Computed values

Crystal & Space group & Functional & Theoretical min. direct gap (G0W0, incl. SOC) [eV] & Theoretical difference between the direct and fundamental band gaps (G0W0+SOC) [eV] \\
\hline
cubic RhSbSe & P2$_1$3 & G0W0 from r²SCAN (with r²SCAN's spin-orbit coupling added) & 1.57 & 0.30 \\
Cd3BeSe4 & P-43m & G0W0 from r²SCAN (with r²SCAN's spin-orbit coupling added) & 2.26 & 0.00 \\
Zn2Si2AsP3 & C2 & G0W0 from r²SCAN (with r²SCAN's spin-orbit coupling added) & 2.03 & 0.00 \\
tetragonal Ga$_4$GeSb$_2$Te & I$\bar{4}$2m & G0W0 from r²SCAN (with r²SCAN's spin-orbit coupling added) & 0.72 & 0.00 \\